HSE06 gives the (100) facet of Cs2GeF2Cl4 [#139] (10.5 Å thick layer) a calculated smallest direct gap of 4.620 eV.
r2SCAN+SOC gives MgHgS2 [Pna21] a calculated smallest direct gap of 1.790 eV.
HSEsol predicts that the (100) facet of In4S3Se3 [#5] (19.6 Å thick layer) has a calculated smallest direct gap of 0.999 eV.
PBEsol gives the (010) facet of AgSbSe [#62] (4.3 Å thick layer) a calculated smallest direct gap of 0.421 eV.